Calculated properties

formula; space group; system; functional; remark; result
Ru(0001) with no preadsorbed species; -; band of the antisymmetric W-F stretch of F bonded to W (one mode per cell) at the reacting site after the step WF5* → WF4* + F* (earlier: WF6 dissociates at its bond to F), lateral cell size 1.0 nm²; GGA-PBEsol; "not checked against measurements; the product may have lower forms"; out-of-plane IR intensity per cell 0.8 km/mol
AlH(CH3)2 on Al/Ni-terminated NiAl(110) in the presence of preadsorbed CH2CHCH2 (3.2 × 10¹⁴ cm⁻²); -; simulation cell of 0.94 nm² in the surface plane; r2SCAN+rVV10//rev-vdW-DF2; the same calculation in rev-vdW-DF2 missed its lab check on clean surfaces; "adsorption energy, with more negative values meaning stronger binding -2.08 eV; ΔΔE_ads vs. clean surface (positive = weaker binding) 0.00 eV"
cubic Dy2O3; Ia-3, No. 206; chromium on the dysprosium site, at the 8a Wyckoff position with 6 O nearest neighbours, average distance 2.28 Å; r2SCAN with HSE06 band edges; "such peaks were too low in GaN; this method missed its lab check on levels"; emission peak energy for radiative electron capture in charge state +1 2.69 eV
aqueous cleavage of the Ge-N bond of Ge(OH)3-NHGeH3 (a cluster model of germanium oxynitride) by H2O2 (keeping its O-O bond); -; 1 M etchant, 3 more waters treated explicitly, associative channel; r2SCAN-D4/SMD//B3LYP-D4; this method missed its lab check; "Gibbs free energy of the reactant complex relative to the separated reactants at 25 °C 8.5 kJ/mol; Gibbs activation energy ΔG‡ of TS1 measured from the separate reactants (2 H transfers with formation of the Ge-O bond, 25 °C) 33.1 kJ/mol; Gibbs free energy at 25 °C of adduct intermediate Int1 referenced to the infinitely separated reactants -15.8 kJ/mol; free energy of the second transition state (Ge-O bond formation with 3 hydrogen transfers) with respect to the isolated reactants at 25 °C 19.9 kJ/mol; ΔG(IM2) relative to isolated reactants (adduct, T = 25 °C) 3.7 kJ/mol; free energy of the third transition state (Ge-O bond breaking) with respect to the isolated reactants at 25 °C 16.5 kJ/mol"
non-crystalline In–Ga–Zn oxide with [In]:[Ga]:[Zn] = 2:3:1; -; "O atom (bonded to 3 Ga; 2.95 Å from the defect) at an O vacancy holding one H (charge +1; as H on metal; the missing O was bonded to 1 In and 2 Ga; nearest metals Ga at 1.8 Å, In at 2.2 Å, Ga at 2.5 Å, Ga at 3.4 Å and Ga at 3.8 Å)"; r²SCAN; "not checked against measurements; a learned potential made the glass; without the cell's charged background, about 0.2 eV higher per unit of positive charge; with the core hole its sign may differ"; "initial-state ΔBE(O 1s) vs. the O mean in the defect-free film -0.10 eV; initial-state chemical shift of the O 1s XPS binding energy from the same atom's defect-free value -0.09 eV"
gas-phase dissociative ionization e⁻ + BMe2(OPh) → BMe(OPh) + CH3⁺ + 2 e⁻; -; -; CCSD(T)//ωB97X-D3(BJ); not checked against measurements; Eth (thermochemical, 0 K) 14.24 eV
rutile TiO2; -; molybdenum at an interstitial site; r2SCAN with HSE06 band edges; "a lower state may be missing; less sure for a partly filled d or f shell; the host's gap is unsure"; "E(+1/+2) - E_VBM 2.68 eV; E_CBM - E(+1/+2) 0.70 eV; E(0/+1) - E_VBM 2.93 eV; E_CBM - E(0/+1) 0.45 eV"
amorphous In-Ga oxide (In:Ga = 2:1); -; "Ga atom (neighbours O at 1.87, 1.88 and 1.91 Å; H at 1.55 Å; nearest metal Ga at 3.17 Å; 1.56 Å from the defect) at an O vacancy holding one H (charge +1; as H on metal; the missing O was bonded to 2 In and 2 Ga; nearest metals Ga at 1.8 Å, Ga at 2.6 Å, In at 2.7 Å, Ga at 3.5 Å and Ga at 3.5 Å)"; r²SCAN; "not checked against measurements; a learned potential made the glass; includes a lasting rearrangement of the glass; without the cell's charged background, about 0.2 eV higher per unit of positive charge; with the core hole its sign may differ"; "initial-state ΔBE(Ga 1s) vs. the Ga mean in the defect-free film 0.27 eV; initial-state chemical shift of the Ga 1s XPS binding energy from the same atom's defect-free value -0.23 eV"
the reaction cyclo[CH2CH2CHCHCH2CHCHCH]* → cyclo[CH2CHCHCH2CHCHCHCH]* + H* on Rh(100); -; -; RPBE//rev-vdW-DF2; -; ETS − EIS, with the adsorbed reactant as initial state 0.37 eV
BF3 adsorbed on Si0.5Ge0.5(100), with OH on each dimer's Si and H on its Ge, on alternate sides of the row; -; coverage 0.82 per nm², intact; RPBE-D3//r2SCAN+rVV10; "not checked against measurements; one random arrangement of the alloy"; Ead (negative values indicate attraction to the surface) -0.54 eV
isolated Fe adatom on Os(0001); -; -; r2SCAN+rVV10; -; "d_min(adatom–Os) at the saddle point of the lowest-energy hopping path 2.39 Å; transition-state height above the clean surface's topmost atom, for the lowest-barrier hop 1.92 Å; Bader charge at the saddle point of the lowest-barrier hop 0.48 e; adatom local spin magnetic moment, magnitude, by Hirshfeld analysis at the saddle of the minimum-barrier hop 3.33 μ_B"
surface reaction Co(CO)3(NO)(a) → Co(CO)3(a) + NO(a) on Si-terminated CoSi2(111) with Cl preadsorbed at 8.1 atoms nm⁻²; -; simulation cell of 1.12 nm² in the surface plane; harmonic transition-state theory on RPBE//rev-vdW-DF2; "the surface itself rearranges; only an estimate, as no saddle converged; may be too fast, as any rise to the separated fragments isn't counted"; log10(reaction probability per collision from the gas) at 300 °C, site blocking by the layer ignored -29.5
c-In2O3; -; silver on the indium site, In site with 6 O ligands, mean bond length 2.19 Å, net spin moment 0 μB when the charge is 0 and 1 μB when it is -1; HISS; such values missed their lab check; "Franck–Condon relaxation energy in charge state 0 after a vertical transition from charge state -1 1.11 eV; HR factor, q = 0, starting at the q = -1 geometry 23; ħΩ (charge 0, 0/-1 configuration coordinate) 45 meV; Franck–Condon relaxation energy in charge state -1 after a vertical transition from charge state 0 1.26 eV; HR factor, q = -1, starting at the q = 0 geometry 29; ħΩ (charge -1, 0/-1 configuration coordinate) 41 meV"
amorphous ternary oxide containing indium and zinc in a mole ratio of 1 to 3; -; "Zn atom (neighbours O at 1.95, 1.95, 2.01 and 2.04 Å; nearest metal Zn at 2.78 Å; 2.17 Å from the defect) at interstitial H (charge +1; as a hydroxyl; nearest metals Zn at 2.2 Å, Zn at 2.3 Å, Zn at 2.5 Å, Zn at 2.7 Å and Zn at 2.7 Å)"; HSE06 ΔSCF on r2SCAN geometries; "not checked against measurements; a learned potential made the glass; without the cell's charged background, about 0.2 eV higher per unit of positive charge"; Zn 2p BE shift vs. mean Zn BE of the defect-free film -0.08 eV
HfO2(-111) (monoclinic, hydroxylated, terminal OH 2.3/nm², bridging OH 2.3/nm²); -; "band of the wag of CH2 bonded to two C (mixed with the bend of CH bonded to two C and Ru; C-C stretch of CH bonded to two C and Ru; one mode per cell) at the reacting site after the step O-H* + Ru(EtCp)(dmpd) → O-Ru(EtCp)* + Hdmpd (dmpd = 2,4-dimethylpentadienyl), lateral cell size 1.3 nm²"; r2SCAN+rVV10; "such values missed their lab check in r2SCAN+rVV10; the product may have lower forms"; harmonic vibrational frequency 1337 1/cm
B- and P-doped silica glass with B:P:Si = 3:2:14 (simulated as Si28B6P4O75); -; reaction B-O + H2S → B-SH + H-O of one molecule with one B-O bond, one reaction site chosen for a low transition state: 1.37 Å bond, attacked B 3-fold coordinated by O, leaving O linked to 1 B and 1 Si at 127° from the bond; transition-state theory on r2SCAN+rVV10; "not checked against measurements; the glass is a bond-switching model; no tunnelling or back reaction"; "common logarithm of the preexponential factor A in s⁻¹ (T = 25 °C, zero-point contribution included) 13.8; base-10 logarithm of the unimolecular rate constant in s⁻¹ for reaction of the pre-reactive complex at 400 °C 4.0; log10 of the rate in s⁻¹, normalized per bond, at the equilibrium gas loading for 1 bar and 400 °C -3.0; common logarithm of the preexponential factor A in s⁻¹ (T = 400 °C, zero-point contribution included) 12.9; base-10 logarithm of the unimolecular rate constant in s⁻¹ for reaction of the pre-reactive complex at 900 °C 7.5; log10 of the rate in s⁻¹, normalized per bond, at the equilibrium gas loading for 1 bar and 900 °C 0.6"
amorphous ternary oxide containing indium and gallium in a mole ratio of 3 to 1; -; "In atom (bonded to 4 O; 3.55 Å from the defect) at an O vacancy holding two H (charge 0; as two H on metals; the missing O was bonded to 3 In and 1 Ga; nearest metals Ga at 2.1 Å, In at 2.2 Å, In at 2.2 Å, In at 2.3 Å and In at 3.6 Å)"; LAK on r2SCAN geometries; "such values missed their lab check, which had only other elements; a learned potential made the glass"; QCC C_Q for In-115 210 MHz
hydroxylated monoclinic ZrO2(-111), with 4.5 bridging OH per nm²; -; Ti atom (bonded to 4 Cl, and to 2 O of the surface) of intact adsorbed TiCl4, coverage 0.75 per nm²; r2SCAN on r2SCAN+rVV10 geometries; a bond of the surface opens; initial-state Bader charge of Ti (no core hole) 2.16 e
RuAl; Pm-3m; randomly placed Ta atoms on Al sites, 11.8 per 100 lattice sites, or 24% of the Al sites, atoms at rest, averaged over directions; PBEsol + Kubo-Greenwood; -; "residual electrical resistivity 58.5 micro-ohm cm; ρ_res/c (c = defect concentration) 5.0 μΩ cm per % of sites"
amorphous Ga2O3; -; "O atom (bonded to 3 Ga; 3.30 Å from the defect) at interstitial H (charge -1; as a hydroxyl; nearest metals Ga at 2.3 Å, Ga at 2.5 Å, Ga at 2.7 Å, Ga at 2.8 Å and Ga at 3.0 Å)"; r²SCAN; "not checked against measurements; a learned potential made the glass; metals trap two of the electrons; includes a lasting rearrangement of the glass; without the cell's charged background, about 0.2 eV higher per unit of positive charge; with the core hole its sign may differ"; "initial-state ΔBE(O 1s) vs. the O mean in the defect-free film -0.26 eV; initial-state chemical shift of the O 1s XPS binding energy from the same atom's defect-free value -0.36 eV"
the reaction HCOOH* → CHOH* + O* on Ir(211) precovered with 1.6 acac per nm²; -; 1.82 nm² cell, acac: acetylacetonate; r2SCAN+rVV10//rev-vdW-DF2; "the same calculation in rev-vdW-DF2 missed its lab check on clean surfaces' barriers; the layer has a lower arrangement that the search missed; counts from the reactant's rearranged layer; the top may be too high, as its layer is in a higher form than the reactant's; the search may have missed a lower arrangement of the layer"; reverse activation energy relative to the separately adsorbed products 1.51 eV
ZrSiO4; I41/amd; Ru on Si's site; r²SCAN; -; "Bader charge of the Ru atom in charge state +3 2.30 e; Bader charge of the Ru atom in charge state +2 2.18 e; Bader charge of the Ru atom in charge state -2 1.15 e; Bader charge of the Ru atom in charge state -3 0.81 e; Bader charge of the Ru atom in charge state -4 0.45 e"
Cu3Sn; Pmmn; cleavage on the (010) plane, D0a structure, axes b < c < a, cut between atomic planes 2.14 Å apart, with Cu and Sn outermost on both sides; PBEsol on rescaled r2SCAN geometries; not checked against measurements; "relaxed W_sep (1×1 cell, total for the two surfaces) 2.29 J/m²; sum of the unrelaxed surface energies of the two cleavage faces (γ1 + γ2) 2.43 J/m²; rigid-block cohesive strength estimated at the separation of maximum traction in r2SCAN 18.4 GPa"
monoclinic ZnGaInO4; P2/m, No. 10; lithium on the zinc site paired with magnesium on the zinc site, row-ordered Ga/Zn, charge state +1, S = 1, approximately Cs symmetry; PBEsol on HSE06 geometries; -; "N↑ − N↓ summed over all Ga atoms -0.02 electrons; N↑ − N↓ summed over all In atoms 0.00 electrons; N↑ − N↓ summed over all Li atoms -0.01 electrons; N↑ − N↓ summed over all Mg atoms 0.00 electrons; N↑ − N↓ summed over all O atoms 1.94 electrons; N↑ − N↓ summed over all Zn atoms 0.09 electrons"
solid Sr(diglyme)(C2H12B2N)2 (C2H12B2N has SMILES [BH3-][N+]([BH3-])(C)C); -; molecular crystal (Pnma, 4 f.u. per primitive cell), hypothetical packing transplanted from the Ca analogue; rev-vdW-DF2; -; "density ρ 1.163 g/cm3; length of the shortest crystallographic axis 10.208 Å; median(a, b, c) 11.134 Å; lattice constant along the longest cell axis 18.353 Å"
amorphous ternary oxide containing indium and gallium in a mole ratio of 1 to 1; -; "O atom (bonded to 2 In and 1 Ga; 3.86 Å from the defect) at an O vacancy holding one H (charge -1; as H on metal; the missing O was bonded to 3 In and 1 Ga; nearest metals Ga at 1.7 Å, In at 2.0 Å, In at 2.4 Å, In at 2.7 Å and In at 2.9 Å)"; r²SCAN; "such values missed their lab check; a learned potential made the glass; the structure isn't a minimum in HSE06; it may ionize in a larger cell; metals trap two of the electrons, and in HSE06 such forms are almost never as stable as charge +1"; "¹⁷O quadrupole coupling C_Q (eQV_zz/h) 4.65 MHz; EFG tensor asymmetry 0.32"
cubic AlSb; F-43m, No. 216; Ge_Al at the Sb core of the 30° Shockley partial dislocation, Burgers vector 1/6⟨112⟩, line along ⟨110⟩, glide plane (111), core structure: glide set, with its core atoms paired along the line, one defect per 17.5 Å of line; HSE06 on r2SCAN geometries; "the same calculation in r2SCAN missed its lab check in Si; the core shifts or is rebuilt, so it depends on the defects' spacing; includes the potential of a charged line, which depends on the cell"; "binding energy to the dislocation (positive = attractive) for a mid-gap Fermi level, charge state -1 at the core and +1 in the bulk 0.24 eV; defect–dislocation binding energy for q = +1, positive for attraction 0.02 eV; defect–dislocation binding energy for q = -1, positive for attraction 1.13 eV"
bare (111)-oriented gold surface; -; ordered monolayer of the phosphonic acid C2H7O3P (R-PO(OH)2 → RPO3H* + ½ H2, R = ethyl), packing density 3.43 molecules/nm², 1 per supercell; BEEF-vdW on rev-vdW-DF2 geometries; "not checked against measurements; without the herringbone reconstruction"; "grafting energy per molecule from the vapour onto the ungrafted surface (favourable when negative) -0.09 eV; bare-substrate work function 5.35 eV"
Sn_Si in Ti5Si3(0001) (Si/Ti-terminated, site depth 5.1 Å); -; -; BEEF-vdW on rescaled rev-vdW-DF2 geometries; the same calculation in rev-vdW-DF2 missed its lab check on pure metals; substitution energy referenced to solid α-Sn and solid Si 1.69 eV
the reaction Hf(NH3)Br2* → Hf(NH3)Br* + Br* on Hf/N-terminated HfN(100); -; -; harmonic transition-state theory on r2SCAN+rVV10//rev-vdW-DF2; the same calculation in rev-vdW-DF2 missed its lab check on barriers; "log10 of the forward rate constant in s⁻¹ at 200 °C 5.1; log10 of the forward rate constant in s⁻¹ at 300 °C 6.4; log10 of the forward rate constant in s⁻¹ at 400 °C 7.3"
post-reaction complex of the ligand exchange Pt(CH2CHCH2)2 + SiCl(CH3)3 → Pt(CH2CHCH2)Cl + Si(CH2CHCH2)(CH3)3 in the gas phase; -; S = 0; ωB97X-D3(BJ); -; "S − ΣS(free reactants) at 298 K, 1 bar -165.5 J/(mol K); Hirshfeld fragment charge (first reactant) 0.29 e"
Ta2AlC; P63/mmc; N migration by the interstitial mechanism, in the slowest direction, along [001]; PBEsol + harmonic transition-state theory on rescaled r2SCAN geometries and vibrations; "not checked against measurements; one saddle of the network is mostly a move of host atoms, with an assumed prefactor"; "log₁₀[D(100 °C)/(m² s⁻¹)] -89.1; log₁₀[D(400 °C)/(m² s⁻¹)] -51.7; log₁₀[D(800 °C)/(m² s⁻¹)] -34.3; Arrhenius activation energy Ea of diffusion at 400 °C 6.22 eV; base-10 logarithm of the Arrhenius prefactor for diffusion in m²/s at 400 °C -5.1"